DFT results

Task: estimate the rVV10 result for MgV₂F₆ [C2/m, monoclinic] (remark: not the ground state).
Answer: minimum optical phonon frequency ω_min at the Γ point (imaginary modes negative) 80.78 cm-1

Task: estimate the HSE result for Ti₂TaW₅ [C2/m, monoclinic].
Answer: minimum optical phonon frequency ω_min at the Γ point (imaginary modes negative) 132.8 cm-1